Calculated properties

formula & symmetry & system & theory & largest shift of a host atom [Å] \\
\hline
NiO & #166 & neutral $\mathrm{H_{i}}$ defect, 28-atom host supercell & GGA-PBEsol & 0.285 \\
B2 CsI & - & neutral $\mathrm{Cu_{i}}$ defect, 32-atom host supercell & GGA-PBE & 0.349 \\
Li$_{11}$Mg & #187 & neutral $\mathrm{B_{i}}$ defect, 48-atom host supercell & GGA-PBEsol & 0.112 \\
β-Ge3N4 & P63/m & neutral N interstitial, 28-atom cell & DFT-LDA & 0.490 \\
MgAl2S2Se2 & I41md & neutral Al interstitial, 28-atom cell & GGA-PBEsol & 1.731 \\
MgTe$_{4}$Zn$_{3}$ & #215 & neutral $\mathrm{H_{i}}$ defect, 32-atom host supercell & GGA-PBE & 0.582 \\
GeSi$_{3}$ & #44 & neutral $\mathrm{Ge_{i}}$ defect, 32-atom host supercell & r²SCAN & 0.145 \\
NaCl-type CaTe & - & neutral $\mathrm{F_{i}}$ defect, 32-atom host supercell & GGA-PBEsol & 0.333 \\